Relaxed structures from a DFT study of the gas-phase oxidative addition CoCl2 + CH3OH → CoH(CH3O)Cl2

They can include metastable forms and fragments. Learned potentials proposed many of the starting structures.

A free molecule (1 C, 2 Cl, 1 Co, 4 H and 1 O atoms, doublet), relaxed in ωB97X-D3(BJ):
9
pbc="F F F"
Co 0.779 -0.226 1.137
C -1.184 -0.007 -0.877
H -2.248 -0.28 -0.959
H -1.068 1.069 -1.081
H -0.604 -0.583 -1.616
O -0.755 -0.33 0.431
Cl 1.885 0.456 2.778
Cl 1.981 -1.057 -0.339
H 1.212 0.959 0.525
